Simulation summary

We ran GGA-PBE on TiWSi4 in F222, orthorhombic (remark: doubtful: it includes the strain energy of another functional's geometry) and found that its heat of formation is -0.4 eV/atom. We ran PET-OMat-S (machine-learned potential) on W3NbS8 in P-6m2, hexagonal (remark: doubtful: it includes the strain energy of another functional's geometry) and found that its heat of formation is -0.8 eV/atom.